compound	space group	system	method	remark	result
Zn2Cd2Te3Se	C2	mobile electrons	HSE06 + SOC	-	thermopower at 300 K for a doping level of 1e+18 cm⁻³ -219 uV/K; thermopower at 300 K for a doping level of 1e+19 cm⁻³ -74 uV/K
Mg3CaO4	Pmmm	mobile electrons	r2SCAN + SOC	-	thermopower at 300 K for a doping level of 1e+18 cm⁻³ -363 uV/K; thermopower at 300 K for a doping level of 1e+19 cm⁻³ -177 uV/K; thermopower at 300 K for a doping level of 1e+20 cm⁻³ -51 uV/K
TbCs3F6	Fm-3m	positive charge carriers (holes)	HSE	-	thermopower at 300 K for a doping level of 1e+18 cm⁻³ 826 uV/K; thermopower at 300 K for a doping level of 1e+19 cm⁻³ 628 uV/K; thermopower at 300 K for a doping level of 1e+20 cm⁻³ 429 uV/K; thermopower at 300 K for a doping level of 1e+21 cm⁻³ 228 uV/K
NaBaSbS3	P21/c	holes	r2SCAN + SOC	-	thermopower at 300 K for a doping level of 1e+18 cm⁻³ 532 uV/K; thermopower at 300 K for a doping level of 1e+19 cm⁻³ 336 uV/K; thermopower at 300 K for a doping level of 1e+20 cm⁻³ 158 uV/K; thermopower at 300 K for a doping level of 1e+21 cm⁻³ 50 uV/K
chalcopyrite SnMgAs2	I-42d	mobile electrons	HSE06 + SOC	-	thermopower at 300 K for a doping level of 1e+18 cm⁻³ -204 uV/K; thermopower at 300 K for a doping level of 1e+19 cm⁻³ -67 uV/K
orthorhombic Ca3AsN	-	mobile electrons	r2SCAN + SOC	-	thermopower at 300 K for a doping level of 1e+18 cm⁻³ -440 uV/K; thermopower at 300 K for a doping level of 1e+19 cm⁻³ -252 uV/K; thermopower at 300 K for a doping level of 1e+20 cm⁻³ -100 uV/K; thermopower at 300 K for a doping level of 1e+21 cm⁻³ -27 uV/K
Ag2GeS3	Cc	mobile electrons	r2SCAN + SOC	The undoped crystal's own electrons and holes change the coefficient by 10 μV/K or more up to 10¹⁸ per cm³ at 900 K, and the second set's often at heavier doping and lower temperature too. Those values hang on the gap, and on giving electrons and holes the same relaxation time. r2SCAN usually makes a gap too narrow. HSE06 gives these bands a gap of 1.54 eV	thermopower at 300 K for a doping level of 1e+18 cm⁻³ -270 uV/K; thermopower at 300 K for a doping level of 1e+19 cm⁻³ -106 uV/K; thermopower at 300 K for a doping level of 1e+20 cm⁻³ -30 uV/K
InAuLi2	F-43m	mobile electrons	HSE06 + SOC	-	thermopower at 300 K for a doping level of 1e+18 cm⁻³ 0 uV/K; thermopower at 300 K for a doping level of 1e+19 cm⁻³ 0 uV/K; thermopower at 300 K for a doping level of 1e+20 cm⁻³ 0 uV/K; thermopower at 300 K for a doping level of 1e+21 cm⁻³ 0 uV/K
pyrite-type SiAs2	-	mobile electrons	r2SCAN + SOC	The undoped crystal's own electrons and holes change the coefficient by 10 μV/K or more up to 10²¹ per cm³ at 300 K, up to 10²¹ at 600 K and up to 10²¹ at 900 K, and the second set's often at heavier doping and lower temperature too. Those values, of which some even have their sign reversed, hang on the overlap, and on giving electrons and holes the same relaxation time. r2SCAN can close a real gap. HSE06 gives these bands no gap	thermopower at 300 K for a doping level of 1e+18 cm⁻³ 6 uV/K; thermopower at 300 K for a doping level of 1e+19 cm⁻³ 6 uV/K; thermopower at 300 K for a doping level of 1e+20 cm⁻³ 6 uV/K; thermopower at 300 K for a doping level of 1e+21 cm⁻³ 7 uV/K
Ga4InAgTe8	C2	mobile electrons	HSE06 + SOC	-	thermopower at 300 K for a doping level of 1e+18 cm⁻³ -309 uV/K; thermopower at 300 K for a doping level of 1e+19 cm⁻³ -149 uV/K; thermopower at 300 K for a doping level of 1e+20 cm⁻³ -50 uV/K
Ca2Ga2SiO8H2	I-42m	positive charge carriers (holes)	r2SCAN + SOC	The holes are so heavy that they may hop rather than move in bands, which the calculation assumes	thermopower at 300 K for a doping level of 1e+18 cm⁻³ 787 uV/K; thermopower at 300 K for a doping level of 1e+19 cm⁻³ 589 uV/K; thermopower at 300 K for a doping level of 1e+20 cm⁻³ 390 uV/K; thermopower at 300 K for a doping level of 1e+21 cm⁻³ 187 uV/K
InF	P4/nmm	positive charge carriers (holes)	r2SCAN + SOC	The undoped crystal's own electrons and holes change the coefficient by 10 μV/K or more up to 10²¹ per cm³ at 300 K, up to 10²¹ at 600 K and up to 10²¹ at 900 K, and the second set's often at heavier doping and lower temperature too. Those values, of which some even have their sign reversed, hang on the overlap, and on giving electrons and holes the same relaxation time. r2SCAN can close a real gap. HSE06 gives these bands no gap	thermopower at 300 K for a doping level of 1e+18 cm⁻³ -7 uV/K; thermopower at 300 K for a doping level of 1e+19 cm⁻³ -7 uV/K; thermopower at 300 K for a doping level of 1e+20 cm⁻³ -7 uV/K; thermopower at 300 K for a doping level of 1e+21 cm⁻³ -3 uV/K
KAuSe	Cmcm	electrons	HSE06 + SOC	-	thermopower at 300 K for a doping level of 1e+18 cm⁻³ -447 uV/K; thermopower at 300 K for a doping level of 1e+19 cm⁻³ -253 uV/K; thermopower at 300 K for a doping level of 1e+20 cm⁻³ -91 uV/K; thermopower at 300 K for a doping level of 1e+21 cm⁻³ -32 uV/K
CuC3N3H4Br	P-1	positive charge carriers (holes)	HSE06 + SOC	The holes are so heavy that they may hop rather than move in bands, which the calculation assumes	thermopower at 300 K for a doping level of 1e+18 cm⁻³ 730 uV/K; thermopower at 300 K for a doping level of 1e+19 cm⁻³ 532 uV/K; thermopower at 300 K for a doping level of 1e+20 cm⁻³ 333 uV/K; thermopower at 300 K for a doping level of 1e+21 cm⁻³ 131 uV/K
Sr2GaSbO6	I4/m	electrons	r2SCAN + SOC	-	thermopower at 300 K for a doping level of 1e+18 cm⁻³ -339 uV/K; thermopower at 300 K for a doping level of 1e+19 cm⁻³ -156 uV/K; thermopower at 300 K for a doping level of 1e+20 cm⁻³ -43 uV/K
Sr2Ca2P2O	I4/mmm	electrons	HSE06 + SOC	-	thermopower at 300 K for a doping level of 1e+18 cm⁻³ -361 uV/K; thermopower at 300 K for a doping level of 1e+19 cm⁻³ -175 uV/K; thermopower at 300 K for a doping level of 1e+20 cm⁻³ -51 uV/K